Computed values

crystal & symmetry & system & method & remark & result & expt. \\
\hline
cubic YFeF6 & Fm-3m & (001) surface, 12.3 Å thick & LDA & - & ionization potential 7.24 eV & - \\
trigonal Mg3Cd3Se2Te4 & P3m1 & In atom occupying a Cd lattice site (site 1 of 3), 1 out of 9 & HSE06 & doubtful & M_tot per cell 0.500 μB; maximum local spin moment 0.141 μB & - \\
tetragonal SrRuP & P4/nmm & - & HSE06 & - & density of electronic states g(E) within roughly 0.4 eV on either side of the Fermi level 0.393 states/eV per atom & - \\
monoclinic In4NP2As & Pm & - & HSE06 & - & computed HOMO-LUMO energy gap ΔE_HL 0.090 eV & - \\
L12 PdCu3 & Pm-3m & (311) surface, 6.6 Å thick & r²SCAN+SOC & - & WF 4.67 eV & - \\
cubic CdZrF6 (cadmium hexafluorozirconate) & Fm-3m & (001) surface, 12.7 Å thick & r²SCAN+rVV10 & - & ionization potential 9.91 eV & - \\
hexagonal FeZn2Ga6 & P-62m & - & MS-B86bl & - & computed bandgap energy 0.00 eV & - \\
monoclinic ZnBi2F8 & C2/m & (010) surface, 7.3 Å thick & r²SCAN+D3(BJ) & - & EA 3.04 eV & - \\
tetragonal FePt2Ga & I4/mmm & (100) surface, 3.9 Å thick & SCAN+rVV10 & doubtful & spin polarization near the Fermi level -46.47 % & - \\
tetragonal CdFe2O4 (cadmium iron oxide) & I4_1/amd & neutral Fe-site vacancy, 28-atom supercell & HSE06 & - & computed largest energy gap near the Fermi level 0.823 eV; computed HOMO-LUMO energy gap ΔE_HL 0.000 eV; M_tot per cell 2 μB; maximum local spin moment 4.202 μB & CdFe2O4 (Fd-3m): band gap = 2.3 eV (n-type electrode) \\
RhPtPd4 & C2/m & (001) surface, 8.4 Å film & r²SCAN & - & surface energy 1.78 J m-2 & - \\
Hf3Rh2PdGaAl2 & Cm & Co substituting for Rh, 1 in 6 & PET-OMat-S (machine-learned potential) & - & ΔE_sub 0.87 eV & - \\